Simulation summary

* Hg$_2$GeO$_4$ (No. 70): PBE0@PBE calculated widest DOS gap near the Fermi level E$_F$ 3.027 eV, calculated energy gap between occupied and unoccupied states 3.027 eV
* tetragonal Fe2B (I4/mcm), (101) surface, 6.4 Å film: optB86b-vdW near-Fermi-level density of states (DOS, window half-width ≈ 0.2 eV) 0.866 states/eV per atom, spin polarization near E$_F$ -37.52 %, maximum spin magnetic moment on a single atom 2.466 Bohr magnetons